Computed values

BaZr2As in Cmcm | DFT (r2SCAN) (remark: the magnetic order is undecided) | maximum local magnetic moment: 0.05 μ_B | μ_0M_s: 0.04 T | magnitude of the spin polarization at the Fermi level: 9 %
ScMn6Sn7 in R3m | DFT (r2SCAN) | maximum local magnetic moment: 3.76 μ_B | μ_0M_s: 0.00 T | magnitude of the spin polarization at the Fermi level: 0.00 % | energy of the lowest non-ferromagnetic order relative to the ferromagnetic state: -52 meV per magnetic atom
TiGe2NbO6 in P1 | DFT (r2SCAN) | maximum local magnetic moment: 0.34 μ_B | μ_0M_s: 0.00 T | energy of the lowest non-ferromagnetic order relative to the ferromagnetic state: -10 meV per magnetic atom
SrNi2V2O8 in R-3 | r²SCAN+U | maximum local magnetic moment: 1.68 μ_B | μ_0M_s: 0.00 T | energy of the lowest non-ferromagnetic order relative to the ferromagnetic state: -24 meV per magnetic atom
Cs6Cu3MnTa2Se4S8 in Fddd | DFT (r2SCAN) (remark: the magnetic order is undecided) | maximum local magnetic moment: 2.47 μ_B | μ_0M_s: 0.00 T | energy of the lowest non-ferromagnetic order relative to the ferromagnetic state: 0.0 meV per magnetic atom
Ni9RuCu2 in P-3m1 | DFT (r2SCAN) | maximum local magnetic moment: 1.29 μ_B | μ_0M_s: 0.64 T | magnitude of the spin polarization at the Fermi level: 46 % | energy of the lowest non-ferromagnetic order relative to the ferromagnetic state: 28 meV per magnetic atom
Cs7Sr4Ta6O20 in I4/mmm | r²SCAN+rVV10 (remark: the magnetic order is undecided) | maximum local magnetic moment: 0.04 μ_B | μ_0M_s: 0.01 T | magnitude of the spin polarization at the Fermi level: 14 %
TiAl in C2/m | DFT (r2SCAN) | maximum local magnetic moment: 0.62 μ_B | μ_0M_s: 0.00 T | magnitude of the spin polarization at the Fermi level: 0.00 %
Ag16Cd7PdGe8S32 in P1 | r²SCANh (remark: the magnetic order is undecided) | maximum local magnetic moment: 0.91 μ_B | μ_0M_s: 0.02 T
FeTiN2 in P4/mmm | DFT (r2SCAN) | maximum local magnetic moment: 3.39 μ_B | μ_0M_s: 0.00 T | magnitude of the spin polarization at the Fermi level: 0.00 % | energy of the lowest non-ferromagnetic order relative to the ferromagnetic state: -80 meV per magnetic atom
Fe3O3(AsO4) in R3m | DFT (r2SCAN) | maximum local magnetic moment: 3.72 μ_B | μ_0M_s: 0.00 T | energy of the lowest non-ferromagnetic order relative to the ferromagnetic state: -228 meV per magnetic atom
Ti3Ni2Pt6Cu in P4/mmm | DFT (r2SCAN) (remark: the magnetic order is undecided) | maximum local magnetic moment: 0.23 μ_B | μ_0M_s: 0.04 T | magnitude of the spin polarization at the Fermi level: 53 % | energy of the lowest non-ferromagnetic order relative to the ferromagnetic state: 1 meV per magnetic atom